{"formula": "B₂Zr", "sg": "P6/mmm", "case": "migration of the Cl interstitial, in the fastest direction, along [001], under 1 bar of Cl2, as if the solution stayed dilute and no compound formed", "xc": "r2SCAN+rVV10 + harmonic transition-state theory on rescaled r2SCAN geometries and vibrations", "remark": "not checked against measurements", "log10 of the permeability in atoms/(m s) (100 °C)": -145.3, "log10 of the permeability in atoms/(m s) (400 °C)": -72.7, "log10 of the permeability in atoms/(m s) (800 °C)": -39.0}
{"formula": "gaseous SnBrCl", "xc": "ωB97X-D3(BJ)", "dipole moment [D]": 3.17}
{"formula": "reaction of IrHF₅ with H₂ to form IrH₂F₄ and HF in the gas phase", "xc": "ωB97M-V//ωB97X-D3(BJ)", "Eckart tunneling factor at the highest transition state (100 °C, doublet path)": 22, "Eckart tunneling factor at the highest transition state (200 °C, doublet path)": 4.4, "Eckart tunneling factor at the highest transition state (300 °C, doublet path)": 2.5, "Eckart tunneling factor at the highest transition state (400 °C, doublet path)": 1.9}
{"formula": "single O atom inserted into amorphous Ta₄N₅", "case": "mean over cells, most stable site half filled in equilibrium with ideal triplet O2 gas", "xc": "r2SCAN", "remark": "not checked against measurements; a most stable site has a host atom moved to another place, and a lower one may have been missed; a learned potential made the glass", "log10 of the gas pressure in bar (25 °C)": -144.0, "log10 of the gas pressure in bar (100 °C)": -113.2, "log10 of the gas pressure in bar (400 °C)": -58.7}
{"formula": "clean NiSi(010) slab (Miller indices referred to the Pnma cell with b shortest)", "case": "N atom (in C2H6N; bonded to 2 C, and to Si of the surface) of reacted Sn(NMe2)4 (split into C6H18N3Sn (on Ni and Si) and C2H6N (on Si)), coverage 0.44 per nm²", "xc": "RPBE ΔSCF on r2SCAN+rVV10 geometries", "remark": "its lab check passed, but had no case like this; the thin slab distorts; the surface is metastable, as it has a lower form; other products may be lower", "core-level N 1s binding energy (from the Fermi level, calibrated to one measured line) [eV]": 398.26}
{"formula": "PH₃ on amorphous Ta₂O₅ with 4.7 OH/nm²", "case": "coverage 0.79 per nm², intact", "xc": "rev-vdW-DF2//r2SCAN+rVV10", "remark": "not checked against measurements; one small patch, and a learned potential made the glass; the surface is metastable, as it has a lower form", "adsorption energy (negative if bound) [eV]": -0.51}
{"formula": "the transition state of the gas-phase protolysis SiF(CH3)2(N(CH3)2) + HF → SiF2(CH3)(N(CH3)2) + CH4", "case": "singlet path", "xc": "ωB97X-D3(BJ)", "magnitude of the imaginary frequency [cm-1]": 883, "Si-H distance (additional bond between the two reactants) [Å]": 1.82, "Si-H Mayer bond order (additional bond between the two reactants)": 0.14, "total Hirshfeld charge on the first reactant's atoms [e]": 0.10}
{"formula": "monoclinic O₂Zr", "case": "H in an interstitial position complexed with Sc replacing Zr, charge +1, spin 1/2, about C1 symmetry, nucleus: H with 1 O at 0.98 Å and 1 Sc at 2.28 Å, part of the defect, 2.66 Å from the atom with the most spin", "xc": "HSE06", "remark": "a lower, rearranged state exists", "isotropic ¹H hyperfine coupling a [MHz]": 0.30, "axial ¹H hyperfine coupling b (A∥ = a + 2b) [MHz]": 3.12, "net spin on the atom (in its Voronoi cell) [electrons]": -0.001}
{"formula": "amorphous form of Ga₂O₃", "case": "O atom (neighbours Ga at 1.82 Å (which has 4 O), Ga at 1.91 Å (4 O), Ga at 2.00 Å (5 O)), defect-free, quenched sample 5, 1 eV broadening, energy scale calibrated to ZnO's measured peak", "xc": "r2SCAN with half a core hole", "remark": "such values missed their lab check; a learned potential made the glass", "onset of the O K-edge absorption (where the cross-section reaches 0.25 Mb) [eV]": 532.52, "centroid of the O K-edge absorption (over 528 to 548 eV) [eV]": 539.36, "peak energy of the O K-edge absorption (1st of 3 peaks) [eV]": 534.3, "peak energy of the O K-edge absorption (2nd of 3 peaks) [eV]": 537.9, "peak energy of the O K-edge absorption (3rd of 3 peaks) [eV]": 542.2}
{"formula": "amorphous Ga-Zn-O with Ga:Zn = 2:1", "case": "Ga atom (bonded to 4 O; 3.92 Å from the defect) at an O vacancy (charge 0; the missing O was bonded to 2 Ga and 1 Zn; nearest metals Ga at 1.5 Å, Ga at 1.6 Å, Zn at 2.4 Å, Zn at 3.1 Å and Ga at 3.2 Å)", "xc": "LAK on r2SCAN geometries", "remark": "such values missed their lab check; a learned potential made the glass", "quadrupole coupling C_Q of ⁷¹Ga [MHz]": -14.3}
{"formula": "O vacancy near the interface of SiO₂ deposited on the polar faces of Al₀.₂₅Ga₀.₇₅N", "case": "4.4 Å into the amorphous SiO2 from interface 1, the metal face, (0001), of Al0.25Ga0.75N against SiO2, at a site bonded to 2 Si", "xc": "HISS", "remark": "one site in one model; includes a wider rearrangement of the stack; not converged with the cell's size; the same calculation in HSE06 missed its lab check", "transition level above valence band of Al0.25Ga0.75N (+2/+1) [eV]": 2.95, "transition level above valence band of Al0.25Ga0.75N (+1/0) [eV]": 3.79}
{"formula": "amorphous SiO₂ with a surface OH density of 4.1 nm⁻²", "case": "band of the symmetric N-C stretch of CH3 bonded to N (one mode per cell) at the reacting site before the step O-H* + O-SiMe2(NMe2)* → (O)2SiMe2* + HNMe2 (earlier: SiMe2(NMe2)2 binds at O-H and loses NMe2 as HNMe2), 1.5 nm² cell", "xc": "rev-vdW-DF2", "remark": "such values missed their lab check in r2SCAN+rVV10; one small patch, and a learned potential made the glass", "harmonic wavenumber [cm-1]": 936}